The point defect H_i^0 in V3C2 (vanadium carbide) in R-3c (supercell of 40 atoms, under vanadium-rich conditions) was studied in r²SCAN, where its energy of formation equals -0.12 eV.
The point defect V_O^0 in I1 K5 O2 Pd1 in P4/mmm (relative to the pure elements, supercell of 36 atoms) was studied in PBEsol, where its energy of formation equals 4.13 eV.
The point defect V_Ni^0 in intermetallic Co5Ni2Al7 in P-1 (relative to the pure elements, supercell of 28 atoms) was studied in SevenNet-l3i5 (machine-learned potential), where its energy of formation equals 0.97 eV.
The point defect V_As^0 in ordered LaP0.5As0.5 in P4/mmm (relative to the pure elements, supercell of 32 atoms) was studied in PET-OMat-S (machine-learned potential), where its energy of formation equals 2.71 eV.